{"formula": "Ga2CaS4", "sg": "Cccm", "xc": "DD-r²SCANH with spin-orbit coupling", "DD-r2SCANH minimum direct gap minus fundamental gap [eV]": 0.12}
{"formula": "Bi4O4Se3", "sg": "Cm", "case": "(0 1 0) face", "xc": "r²SCAN", "surface energy γ [J/m²]": 0.48}
{"formula": "Zr2ON2", "sg": "C2/m", "case": "(4 0 -1) face", "xc": "r²SCAN+rVV10", "surface energy γ [J/m²]": 1.63}
{"formula": "AlZr4N2", "sg": "P63/mmc", "xc": "r²SCAN", "ΔHf [eV atom⁻¹]": -1.24}
{"formula": "CdAg2O4", "sg": "I41/a", "xc": "r²SCAN", "λ (r2SCAN, electron doping of 0.05 e/atom)": 0.305, "logarithmic average phonon frequency ω_log at a doping of 0.05 electrons per atom in r2SCAN [meV]": 28.4, "anisotropic Tc at a doping of 0.05 electrons per atom (r2SCAN) [K]": 0.2, "r2SCAN superconducting transition temperature at a doping of 0.05 electrons per atom [K]": 0.2}
{"formula": "Ti6Ga2O", "sg": "Fm-3m", "xc": "HSE", "computed energy gap [eV]": 0.31}
{"formula": "CrSrO4", "sg": "P21/c", "xc": "r²SCAN", "ion-clamped dielectric constant (r²SCAN)": 3.38}
{"formula": "ordered Cd0.5Zn0.5S", "sg": "Pmn21", "xc": "HSE", "computed smallest direct gap [eV]": 2.57}
{"formula": "Cu2CaSrO4", "sg": "P4/mmm", "xc": "r²SCAN+U", "bulk modulus B0 [GPa]": 129}
{"formula": "ZnLi2GeS4", "sg": "I-4", "xc": "HSE", "remark": "without LO-TO splitting", "highest Γ-point phonon frequency [1/cm]": 390}
{"formula": "ordered Zr0.75Ti0.25N", "sg": "P-3m1", "xc": "r²SCAN", "ΔHf [eV atom⁻¹]": -1.91}
{"formula": "ZnPdLi5", "sg": "R3m", "xc": "r²SCAN, from the Fermi surface", "⟨ωp⟩ [eV]": 5.69}
{"formula": "Ba2V3O9H", "sg": "P21/m", "xc": "r²SCAN+U", "D_calc [g/cm³]": 4.63, "formation energy ΔEcp relative to the most competing phases [meV per atom]": -30}
{"formula": "InMgSc3", "sg": "Cmcm", "xc": "r²SCAN", "modulus of rigidity (G) [GPa]": 35, "Young modulus [GPa]": 88}
{"formula": "GaSr6N5", "sg": "P63/mcm", "xc": "r²SCAN+rVV10", "modulus of rigidity (G) [GPa]": 32, "Young modulus [GPa]": 83}
{"formula": "ZrMoAl", "sg": "Cmcm", "xc": "r²SCAN", "intermediate-to-maximum principal plasma frequency ratio": 0.97, "flat-surface solar absorptance [%]": 38, "visible light transmittance of a film 10 nm thick [%]": 20, "negative of the ratio of the real to the imaginary part of the permittivity at 633 nm": 0.25, "reflectance (633 nm) [%]": 62, "difference in %R between polarizations (λ = 633 nm) [points]": 8}
{"formula": "In2Mo3O12", "sg": "Pbcn", "xc": "HSE", "computed smallest direct gap [eV]": 5.66, "D_calc [g/cm³]": 3.68, "formation energy ΔEcp relative to the most competing phases [meV per atom]": -87}
{"formula": "orthorhombic FeLaO3", "sg": "Pnma", "case": "double counting: following, bands: pbesol, kelvin: 600, wavelength: 633", "xc": "PBEsol+DMFT at 600 K with no U on the anions, paramagnetic, at long wavelengths", "long-wavelength refractive index from DMFT": 2.22}
{"formula": "Si2Se", "sg": "Cmce", "case": "temperature: 300, grain: 20", "xc": "r²SCAN", "remark": "without scattering by electrons", "maximum directional lattice thermal conductivity at 300 K from the Boltzmann transport equation with r2SCAN [W m⁻¹ K⁻¹]": 17.11, "isotopically pure average lattice thermal conductivity at 300 K (r2SCAN, BTE) [W m⁻¹ K⁻¹]": 11.57, "lattice thermal conductivity along the a axis at 300 K from the Boltzmann transport equation with r2SCAN [W m⁻¹ K⁻¹]": 7.82, "b-axis κl at T = 300 K obtained by solving the BTE with the r²SCAN functional [W m⁻¹ K⁻¹]": 8.16, "phonon thermal conductivity along the c axis at 300 K from r2SCAN Boltzmann transport calculations [W m⁻¹ K⁻¹]": 17.11}
{"formula": "InZn2NaTe4", "sg": "I-42m", "xc": "r²SCAN+rVV10", "D_calc [g/cm³]": 4.99, "formation energy ΔEcp relative to the most competing phases [meV per atom]": 59, "crystal binding energy relative to isolated atoms [eV atom⁻¹]": 2.72}
{"formula": "AuNa2KO2", "sg": "Pnnm", "xc": "r²SCAN", "ΔHf [eV atom⁻¹]": -1.21}
{"formula": "Zn3Sc2", "sg": "Cmcm", "xc": "r²SCAN", "mean atomic volume [Å3/atom]": 17.9}
{"formula": "Heusler Co2HfSn", "sg": "Fm-3m", "xc": "GGA-PBEsol", "mean spin polarization of the phonon-limited electrical conductivity [%]": 100, "highest spin polarisation of the phonon-limited conductivity along any direction [%]": 100, "absolute value of the average spin polarisation of the phonon-limited current [%]": 100, "ρel-ph (T = 300 K, lowest-resistivity direction) [uOhm cm]": 27.31}
{"formula": "Sr2Bi2O2Te3", "sg": "C2/m", "xc": "r²SCAN+rVV10", "ΔHf [eV atom⁻¹]": -1.55}
{"formula": "Mo2Sr3O9", "sg": "C2/c", "xc": "HSE", "mean atomic volume [Å3/atom]": 13.2}
{"formula": "TaNiAs", "sg": "Pnma", "xc": "r²SCAN+rVV10, from the Fermi surface", "⟨ωp⟩ [eV]": 2.24}
{"formula": "Fe5P4O16", "sg": "P-1", "xc": "r²SCAN+U", "modulus of rigidity (G) [GPa]": 41, "Young modulus [GPa]": 103}
{"formula": "CeB2C", "sg": "R-3m", "xc": "r²SCAN", "modulus of rigidity (G) [GPa]": 125, "Young modulus [GPa]": 296}
{"formula": "Sc2O3", "sg": "R-3c", "xc": "HSE", "phonon thermal conductivity κph at 300 K in the best heat-conducting direction, calculated with HSE06 [W m⁻¹ K⁻¹]": 15.65}
{"formula": "Ba6Na", "sg": "P-1", "xc": "r²SCAN", "modulus of rigidity (G) [GPa]": 4, "Young modulus [GPa]": 11}
{"formula": "BiGa8As7", "sg": "F-43m", "xc": "r²SCAN with spin-orbit coupling", "band gap calculated with r2SCAN including spin-orbit coupling [eV]": 0.00}
{"formula": "RhMnSm2O6", "sg": "P21/c", "xc": "r²SCAN", "remark": "4f moments left out", "maximum on-site magnetic moment [Bohr magnetons]": 3.15, "magnetisation μ0M [T]": 0.00, "magnetic energy difference ΔE = E_other − EFM (lowest-energy other order) [meV per magnetic atom]": -12}